Calculated properties

Ti3Ir2Ga3 (P-62m) was studied in AM05, where its DOS within ~0.4 eV of EF equals 0.519 states/eV per atom.
YZr2N3 (P-3m1) was studied in DFT-HSE06, where its bulk modulus B0 equals 237 GPa.
Within DFT-r2SCAN, CuAgIn2Se2Te2 (P1) ([010], [100] shear strain component = +2.25%) (remark: without LO-TO splitting) is found to have a highest-frequency Γ mode without LO–TO splitting of 199 cm-1.
PtSe2I6 (P-1) was studied in optB86b-vdW, where its enthalpy of formation equals -0.37 eV/atom.